* boron solute at the Σ9 (221)[1-10] coincidence-site-lattice symmetric tilt boundary in bcc molybdenum, area per solute atom of 0.89 nm²: RPBE (remark: only its sign in r2SCAN was checked against measurements) free-surface minus interface segregation energy per solute atom (Rice-Wang, negative = embrittling), with the solute at its as-cleaved surface site 0.70 eV
* S replacing Al at the Σ3 (112) symmetric tilt boundary about [1-10] in Cu3Au-type Al3Sc, area per solute atom of 1.64 nm²: PBEsol (remark: not checked against measurements; the cut leaves faces that lie above the crystal's plain ones) Rice-Wang ΔW_sep per solute, most favorable free-surface site on either side of the fracture (< 0 embrittling) -1.46 eV
* Cl in the Σ5 (001) twist grain boundary of FCC Rh, area per solute atom of 0.72 nm²: r2SCAN (remark: only its sign was checked against measurements) free-surface minus interface segregation energy per solute atom (Rice-Wang, negative = embrittling), with the solute at its as-cleaved surface site -3.27 eV, change in work of separation per unit area (solute left in its as-cleaved position) -0.73 J m⁻²
* Zn at the Σ13 (320) symmetric tilt grain boundary about [001] in fcc Cu, area per solute atom of 0.69 nm²: RPBE (remark: only its sign in r2SCAN was checked against measurements) Rice-Wang ΔW_sep per solute, most favorable free-surface site on either side of the fracture (< 0 embrittling) -0.10 eV
* P→Ni substitution (P in place of Ni) at the Σ3 (111)[1-10] symmetric tilt GB in CsCl-structure NiAl, area per solute atom of 0.57 nm²: RPBE (remark: not checked against measurements) Rice-Wang ΔW_sep per solute, most favorable free-surface site on either side of the fracture (< 0 embrittling) -1.93 eV
* C_Si at the Σ11 (113)[1-10] symmetric tilt grain boundary in CaF2-type CoSi2, area per solute atom of 0.94 nm²: RPBE (remark: not checked against measurements; the fracture surfaces are metastable) free-surface minus interface segregation energy per solute atom (Rice-Wang, negative = embrittling), with the solute at its as-cleaved surface site 0.50 eV
* interfacial O in the Ru(0001)/bcc-Ta(110) coincidence-lattice supercell, 0.76 nm² of interface per solute atom, supercell with 6:5 surface cells, rotation angle 19.5°, in-plane strains in Ta of 0.2% and -1.8%: RPBE (remark: the same calculation in r2SCAN missed its lab check; an idealized interface, with no sites tried inside the Ta; the conductor would break within itself first) Rice-Wang change in work of separation per solute atom, solute on the Ta fracture surface (negative if embrittling) -1.75 eV
* interstitial N at the coincidence interface of Si-terminated CoSi2(111) with Ru(0001), one solute atom per 0.86 nm², matched at 7:13 surface cells, rotated by 5.2°, Ru strained by 2% and 2%: r2SCAN (remark: this method missed its lab check; an idealized interface, with no sites tried inside the Ru; the conductor would break within itself first) solute-induced change in the work of separation per solute atom in the Rice-Wang model, solute on the CoSi2 side after fracture (negative = embrittling) -0.31 eV, change in work of separation per unit area, solute on the CoSi2 fracture surface -0.06 J m⁻²
* Zr solute at the CSL-matched Cu(111)‖Ru(0001) interface, 0.72 nm² of interface per solute atom, supercell with 13:12 surface cells, rotation angle 16.1°, in-plane strains in Ru of -2.7% and -2.7%: r2SCAN (remark: this method missed its lab check; an idealized interface, with no sites tried inside the Ru; the conductor would break within itself first) Rice-Wang change in work of separation per solute atom, solute on the Cu fracture surface (negative if embrittling) 0.80 eV, W_sep(segregated) − W_sep(clean), solute on the Cu free surface 0.18 J m⁻²
* interstitial H at the coincidence interface of tetragonal MoSi2(110) with TiN(001), one solute atom per 1.06 nm², matched at 6:12 surface cells, rotated by 1.7°, TiN strained by 2.7% and -3.8%: r2SCAN (remark: this method missed its lab check; an idealized interface, with no sites tried inside the TiN) solute-induced change in the work of separation per solute atom in the Rice-Wang model, solute on the TiN side after fracture (negative = embrittling) 0.03 eV, change in work of separation per unit area, solute on the TiN fracture surface 0.00 J m⁻²
* S segregant at the Ta-terminated Cu(111)/WC-type TaN(0001) coincidence interface, A = 0.66 nm² per solute, coincidence lattice of 4:3 surface meshes, azimuthal rotation 30°, TaN strained by -0.6% and -0.6%: RPBE (remark: the same calculation in r2SCAN missed its lab check; an idealized interface, with no sites tried inside the TaN; the conductor would break within itself first) Rice-Wang change in work of separation per solute atom, solute on the Cu fracture surface (negative if embrittling) -0.92 eV
* interstitial O at the metastable form of the coincidence interface of Al-terminated θ-CuAl2(001) with N-terminated WC-type TaN(0001), A = 1.08 nm² per solute, coincidence lattice of 3:15 surface meshes, azimuthal rotation 15°, TaN strained by 0.1% and -3.7%: PBEsol (remark: the same calculation in r2SCAN missed its lab check; an idealized interface, with no sites tried inside the TaN; the clean interface may be only metastable; a lower structure may exist; the fracture surfaces are metastable; the conductor would break within itself first) solute-induced change in the work of separation per solute atom in the Rice-Wang model, solute on the TaN side after fracture (negative = embrittling) 1.27 eV